When the reaction O-H* + SiMe2Cl2 → O-SiMe2Cl* + HCl (first ligand exchange) on non-crystalline SiO₂ bearing 4.1 surface OH groups per nm² (A_cell = 1.45 nm²) is calculated with HSE06-D3(BJ)//r²SCAN+rVV10 (remark: not checked against measurements; one patch of a glass that a learned potential made), the adsorption energy E_ads of the reactant (negative = exothermic) is -0.94 eV, the reaction energy from separated reactants to separated products is -0.38 eV, the final-state energy with the by-product desorbed, referenced to the isolated reactants (best site found) is -0.67 eV, the reaction energy from isolated reactants to adsorbed products (before desorption) is -0.70 eV and the desorption energy of the gas-phase product is 0.32 eV.